First-principles data

We ran B2GP-PLYP-D3(BJ)//ωB97X-D3(BJ) on the gas-phase dissociative ionization e⁻ + n-C4H10 → CH3CHCH2CH3⁺ + H + 2 e⁻ (parent molecule: butane) (remark: this method's mean absolute error is over its lab check's limit) and found that its thermochemical threshold at 0 K is 11.24 eV.
When an O vacancy (charge +1; the missing O was bonded to 2 In and 1 Zn; nearest metals In at 1.5 Å, In at 2.5 Å, Zn at 2.7 Å, Ga at 3.2 Å and In at 3.5 Å) in amorphous In-Ga-Zn oxide (In:Ga:Zn = 3:1:1) is calculated with DFT (r2SCAN) (remark: not checked against measurements; a learned potential made the glass; this form is never the stable one in HSE06), the standard deviation of the full EPR spectrum due to In, Ga and H hyperfine splittings is 656.6 mT, the square root of the second central moment of the full EPR spectrum due to In, Ga and H hyperfine interactions without the nucleus contributing most is 15.2 mT and the spin delocalization (participation ratio, fraction of the ~170-atom cell) is 0.027.
We ran CCSD(T)//ωB97X-D3(BJ) on the vapor-phase elimination of atomic Cl from SiH2ClI to give SiH2I (remark: not checked against measurements) and found that its D_0 is 4.56 eV.
We ran optB88-vdW//r2SCAN+rVV10 on WCl5 adsorbed on a full inhibitor layer of (dimethylamino)trimethylsilane (bound by SiMe3(NMe2) + H* → SiC3H9* + C2H7N; 2.8 per nm²), less one molecule per cell, on amorphous SiO2 with 4.1×10¹⁴ OH/cm² (1.45 nm² supercell) (remark: not checked against measurements; one patch of a glass that a learned potential made; the slab has a lower form) and found that its energy of molecular adsorption, with negative values meaning bound is -0.94 eV.
We ran ωB97M-V/SMD//B3LYP-D4 on the aqueous cleavage of the Si-C bond of Si(OH)3-CH(SiH3)2 (a cluster model of SiC or SiCO) by water (3 further explicit waters, in pure water, associative path) (remark: this method missed its lab check; in ωB97M-V/SMD it lies below a neighboring minimum, so is no barrier from that side) and found that its ΔG_TS1 vs. isolated reactants (Si–O bond making plus 2 H transfers, T = 25 °C) is 99.0 kJ/mol.
We ran DFT (r2SCAN) on an O atom (bonded to 3 In and 1 Zn; 3.91 Å from the defect) at interstitial H (charge -1; as H on metal; nearest metals In at 1.8 Å, Ga at 2.2 Å, Ga at 2.7 Å, Zn at 3.1 Å and In at 3.1 Å) in a-In–Ga–Zn–O with cation ratio In:Ga:Zn = 1:2:1 (remark: such values missed their lab check; a learned potential made the glass; usually not the lowest form at this charge) and found that its NQCC C_Q for ¹⁷O is 2.22 MHz and its EFG asymmetry parameter η is 0.77.
When ScCl3 + SiHCl3 → Sc(SiCl3)Cl2 + HCl (silylation, gas phase) is calculated with collision-limit rate theory on ωB97M-V//ωB97X-D3(BJ) (remark: not checked against measurements; no saddle was found, and the real rate may be far lower; a second search found a slower path, over a saddle), the upper bound on log10(k∞/cm³ molecule⁻¹ s⁻¹) at 100 °C is -30.4, the upper bound on log10(k∞/cm³ molecule⁻¹ s⁻¹) at 200 °C is -26.1, the upper bound on log10(k∞/cm³ molecule⁻¹ s⁻¹) at 300 °C is -23.2 and the upper bound on log10(k∞/cm³ molecule⁻¹ s⁻¹) at 400 °C is -21.3.
When a Ga atom (bonded to 4 O at 1.83 to 1.98 Å) in melt-quenched amorphous InGaZnO4 (quench rate 3 K/ps) (quenched structure 3, no defects) is calculated with DFT (r2SCAN) (remark: such values missed their lab check; a learned potential made the glass), the C_Q (e²qQ/h) of ⁷¹Ga is 22.1 MHz and the EFG asymmetry parameter η is 0.40.
When the OH⁻-induced splitting of the Si–N bond of the water-solvated silicon nitride cluster Si(NH2)2F-N(SiH3)2 (explicit solvation by 3 further H2O, 1 mol dm⁻³ etchant, by an associative mechanism) is calculated with ωB97M-V/SMD//B3LYP-D4 (remark: this method missed its lab check; probably overstates the barrier, as another protonated group would leave first; ωB97M-V's Si-N barriers are far below those from measured etch rates), the gas-phase electronic contribution to the activation free energy at 25 °C is -29.3 kJ/mol, the continuum solvation correction ΔΔG_solv to the free-energy barrier at 25 °C is 77.3 kJ/mol, the vibrational zero-point term in the activation Gibbs energy at T = 25 °C is -3.1 kJ/mol, the thermal enthalpy component of the free energy barrier at 25 °C is -3.7 kJ/mol and the entropy correction (-TΔS) to the Gibbs activation energy at 25 °C is 9.5 kJ/mol.
We ran RPBE on the Σ3 [1-10] (11-1)/(-1-15) asymmetric tilt boundary in CsCl-type IrAl (remark: not checked against measurements) and found that its W_sep is 3.55 J m-2.
We ran PBE0-D3(BJ) on the gas-phase reaction GaMe2(NHtBu) → GaMe2 + NHtBu and found that its Ga-N bond length to the leaving ligand in the reactant is 1.821 Å, its cumulative Wiberg-Mayer bond order of the leaving ligand to the remaining fragment is 1.05, its relaxed force constant of the cleaved bond, before cleavage is 348 N/m, its Σq_Bader over the atoms of the leaving ligand, reactant state is -0.56 e and its De (frozen fragment geometries) is 366 kJ/mol.
We ran r2SCAN+rVV10//rev-vdW-DF2 on the CH2N(CH2)CHC(CH2)O/Cu(111) adsorption system (remark: the same calculation in rev-vdW-DF2 missed its lab check) and found that its E_f (vs. CH4(g), H2O(g), NH3(g), H2(g)) is 7.38 eV.
We ran PBE0-D3(BJ)/SMD//B3LYP-D4 on hydrolytic Si–Ge cleavage facilitated by aqueous ethylenediamine in a SiH2(GeH3)-GeH3 cluster representing SiGe (explicit solvation by 3 further H2O, 1 mol dm⁻³ etchant, by an associative mechanism) (remark: this method missed its lab check) and found that its free energy of the pre-reaction complex with respect to the isolated reactants at 25 °C is 20.5 kJ/mol, its ΔG of TS1 for Si-O bond formation at 25 °C with respect to the separate reactants is 67.7 kJ/mol, its relative Gibbs energy of intermediate 1 (adduct, 25 °C, separated reactants = 0) is 46.3 kJ/mol, its ΔG(IM2) relative to isolated reactants (bond cleaved, new group on central atom, T = 25 °C) is 34.9 kJ/mol, its relative Gibbs energy of the third transition state (hydrogen transfer, 25 °C, separated reactants = 0) is 44.2 kJ/mol and its Gibbs energy ΔG of the post-reactive complex relative to the reactants at infinite separation (25 °C) is -21.3 kJ/mol.
When the first transition state in the aqueous cleavage of the Si-O bond of SiF3-OSi(OSiH3)3 (a cluster model of SiO2) by HF (3 further explicit waters, etchant at 1 mol/L, associative path; at this point: Si-F forms and H transfer) is calculated with ωB97M-V/SMD//B3LYP-D4, the Si-O Wiberg bond order (bond to the leaving group) is 0.76, the IAO atomic charge at the Si centre is 2.11 e, the charge of the departing O atom in the intrinsic atomic orbital basis is -1.00 e and the Wiberg index of the developing Si···F bond is 0.14.
When a single Ru adatom on Re(0001) is calculated with transition-state theory on RPBE with r2SCAN+rVV10's prefactor (remark: the same calculation in r2SCAN+rVV10 missed its lab check on barriers), the site-to-site jump frequency per path along the easiest direction at 25 °C is 4700 s⁻¹, the site-to-site jump frequency per path along the easiest direction at 100 °C is 300000 s⁻¹, the site-to-site jump frequency per path along the easiest direction at 250 °C is 3.4e+07 s⁻¹ and the site-to-site jump frequency per path along the easiest direction at 400 °C is 4.7e+08 s⁻¹.
We ran DFT (r2SCAN) on Si on the Al site at the (101)[010] symmetric tilt grain boundary in θ-CuAl2 (ground-state solute position, one solute per 0.92 nm² of boundary) (remark: a lower structure of the clean boundary exists) and found that its minimum Si-Cu distance from the solute is 2.48 Å, its minimum Si-Al distance from the solute is 2.53 Å, its Bader charge of the Si solute is -0.72 e and its Voronoi cell volume of the Si solute is 15.3 Å³.
When F in place of one Al atom 2.2 Å below the Al/Rh-terminated RhAl(110) surface (F relaxes off the site) is calculated with rev-vdW-DF2 (remark: this method missed its lab check on pure metals), the F_Al defect formation energy with chemical potentials fixed by gas-phase HF minus ½ H2 for F and the elemental solid for Al is 5.10 eV and the segregation energy E_seg with respect to the same type of site at a depth of 4.3 Å (negative if this site is favoured) is 0.15 eV.
We ran B2GP-PLYP-D3(BJ)//ωB97X-D3(BJ) on Cl⁻ production by DEA to gas-phase TiOCl with TiO as the neutral fragment (remark: not checked against measurements) and found that its thermochemical threshold at 0 K is 1.07 eV.
When a C atom (in C2H5Zn; bonded to 3 H and C) of reacted ZnEt2 (split into C2H5Zn (on Ni and Si) and C2H5 (on Si)) on bare (010) surface of NiSi (space group Pnma, b < a and b < c) (surface concentration Γ = 0.44 nm⁻²) is calculated with RPBE ΔSCF on r2SCAN+rVV10 geometries (remark: its lab check passed, but had no case like this; the thin slab distorts; the surface is metastable, as it has a lower form; other products may be lower), the C 1s XPS peak position on a Fermi-referenced binding-energy scale calibrated with one measured line is 284.27 eV.
We ran rev-vdW-DF2 on the reaction SiHCl3* → SiCl3* + H* on Si-terminated IrSi(011) (axes b < a < c) (remark: not checked against measurements) and found that its reaction energy for separately adsorbed reactants and products is -1.40 eV.
When the gas-phase reaction CHF2CF2CH2F⁻ (weakly bound complex) → CHF2CF2CH2 + F⁻ (parent molecule: 1,1,2,2,3-pentafluoropropane) is calculated with ωB97M-V//ωB97X-D3(BJ) (remark: not checked against measurements; the ion is at best metastable), the 0 K dissociation energy is 1.35 eV.
We ran PBE0-D3(BJ)/SMD//B3LYP-D4 on the aqueous cleavage of the Si-F bond of SiH(SiH3)2-F (a cluster model of silicon after a halogen's etch) by acid hydrolysis with H3O⁺ (3 further explicit waters, etchant at 1 mol/L, associative path) (remark: this method missed its lab check; probably too high, as the hydronium must stay beside the bond) and found that its free energy of the pre-reaction complex with respect to the isolated reactants at 25 °C is 31.3 kJ/mol, its relative Gibbs energy of the intermediate adduct (25 °C, separated reactants taken as zero) is 62.8 kJ/mol, its Gibbs energy change from the separated reactants to transition state 2 (Si–F bond scission accompanied by 2 hydrogen transfers) at 25 °C is 87.0 kJ/mol and its Gibbs energy ΔG of the post-reactive complex relative to the reactants at infinite separation (25 °C) is 55.7 kJ/mol.
When interstitial vanadium in c-elemental silicon (charge +2, spin 3/2, about Td symmetry, nucleus: Si with 4 Si at 2.35 to 2.36 Å, 6.09 Å from the atom with the most spin, mean of 24 alike) is calculated with DD-PBE0 on HSE06 geometries (remark: the isotropic part lacks core polarization), the Si-29 contact hyperfine constant is -0.77 MHz and the A_dip(²⁹Si) (A∥ = A_iso + 2A_dip) is -0.16 MHz.
When monoclinic ZrO2, space group P21/c, with Ba on 3.12% and Nb on 6.25% of cation sites (fully relaxed, single Zr29Nb2BaO64 SQS) is calculated with r2SCAN+rVV10, the effective coordination number of oxygen is 3.3 and the mean bond length around O is 2.137 Å.